bare (110)-oriented molybdenum surface, C atom (bonded to H and 2 C; one of 2 alike) of intact adsorbed RuCp2, adsorbed at an areal density of 0.89/nm² by r2SCAN+rVV10 (remark: partly dissociated, with a bond stretched by over 18%) -> bond length C-H 1.08 Å, bond length C-C 1.41 Å, height above the adsorbate-free surface's top heavy atom 3.2 Å